First-principles data

| compound | symmetry | system | method | remark | result |
|---|---|---|---|---|---|
| Cs$_4$Au$_2$BiSb | Amm2 | - | DFT-PBEsol | doubtful | mean electronic relative permittivity 7.890; long-wavelength refractive index (mean over directions) 2.809 |
| F | R$\bar{3}$m | - | r2SCAN+D3(BJ) | without LO-TO splitting | top optical phonon 1036 cm⁻¹ |
| CdSnO3 | P21/m | -0.75% uniaxial strain along [010] | r2SCAN-L | - | volume 15 Å³ per atom |
| ordered Mg$_{0.5}$Cd$_{0.25}$Zn$_{0.25}$O | R$\bar{3}$m | at a pressure of 15 GPa | DFT-HSE06 | - | calculated smallest direct gap 3.837 eV |